Calculations on NaTa3O8 [Pmmn] with DFT-PBE yield an electron effective mass m* of 1.07 m₀. With MACE-MPA-0 (machine-learned potential), we obtain for GeSiO₃ [#221] an isotropic aggregate V_P of 8.774 km s⁻¹, a polycrystalline shear wave velocity of 4.700 km s⁻¹ and a Debye temperature (elastic) of 737.3 K. Calculations on GaAlN2 [P3m1] (-3% biaxial strain in the (0001) plane) with PET-OMat-S (machine-learned potential) yield a total energy per atom referenced to zero strain of 28.70 meV per atom and an average in-plane stress (tensile positive) of -14.37 GPa. With DFT-PBE, we obtain for V₄RuNi₂Ge₈ [#115] an E_f of -0.10 eV atom⁻¹. With DFT-PBEsol, we obtain for Cd₇Sn [#123] (under +4.5% shear between [001] and [100]) (remark: doubtful) a total energy per atom referenced to zero strain of -1.248 meV per atom. Calculations on B₂PN [#115] ((001) plane strained biaxially by -2.4%) with PBE+D3 yield a lowest Γ-point phonon frequency excluding acoustic modes (imaginary reported as negative) of 419.8 cm-1. With optB88-vdW, we obtain for BiSc₃Se₂Te₄ [#160] a hole effective mass (harmonic mean over directions) of 0.693 m₀. With PET-OMat-S (machine-learned potential), we obtain for Pb₂SnSSe₂ [#71] (remark: without LO-TO splitting) a highest optical phonon frequency at Γ of 174 cm-1. With PET-OMat-S (machine-learned potential), we obtain for MgCu2-type ScAl₂ ((001) plane strained biaxially by +4.5%) a total energy per atom referenced to zero strain of 42.22 meV per atom and an average in-plane stress (tensile positive) of 7.779 GPa. With r2SCAN+rVV10, we obtain for a 2D sheet of ordered WSe₁.₅Te₀.₅ (remark: doubtful) a valence band maximum below the vacuum level of 5.42 eV. Calculations on Sr2Zr2Ni3O8 [I4/mmm] with MACE-MPA-0 (machine-learned potential) yield a lowest Γ-point phonon frequency excluding acoustic modes (imaginary reported as negative) of -152.8 cm-1. Calculations on Sb₂S₃ [#12] ((001) plane strained biaxially by +3%) with r2SCAN+D3(BJ) (remark: doubtful) yield a one-third of the trace of the high-frequency dielectric tensor of 9.447 and an orientationally averaged refractive index in the long-wavelength limit of 3.074. As measured, unstrained Sb2S3 (Pnma) has an electronic permittivity of 9.5 (along c, 320 K, infrared reflectance). As measured, unstrained Sb2S3 (amorphous) has a refractive index of 3.148 (at 633 nm, ellipsometry).